First-principles data

| formula | functional | remark | electron injection barrier [eV] | hole injection barrier [eV] |
|---|---|---|---|---|
| P2_13 RhSi(100) deposited on Cmcm MgTi2O5(001) | r²SCAN+rVV10 with HSE06 band edges | this method failed a lab check: a barrier's change between two metals on one substrate | 0.610 | 3.84 |